- SiO2 in I-42d: GGA-PBEsol formation enthalpy -2.86 eV atom⁻¹; vs lab value: SiO2 (alpha quartz, P3121): formation enthalpy = -910.94 kJ/mol, or -3.1471 eV/atom
- CsLuS2O8 in P-3m1: r2SCAN+D3(BJ)-ATM formation enthalpy -2.29 eV atom⁻¹
- ZnTl2Se4 in P-42m: HSE formation enthalpy -0.41 eV atom⁻¹
- PtCu2Al3 in Cmmm: LDA (remark: doubtful: it includes the strain energy of another functional's geometry) formation enthalpy -0.47 eV atom⁻¹